{"formula": "CsKSe₃", "sg": "Cmc2₁", "xc": "r2SCAN", "theoretical band gap Eg [eV]": 1.0}
{"formula": "Sc₂TiSiO₇", "sg": "Cm", "xc": "HSE03", "theoretical band gap Eg [eV]": 5.6}
{"formula": "diamond cubic silicon(001) surface", "case": "5.4 Å slab, dangling bonds saturated with H", "observed": "bulk Si (adamantine, Fd-3m): band gap 1.12 eV (300 K)", "xc": "HSE06@PBE", "theoretical band gap Eg [eV]": 2.7}
{"formula": "NaLi₃Cu₄O₄", "sg": "Imm2", "xc": "r2SCAN", "theoretical band gap Eg [eV]": 1.6}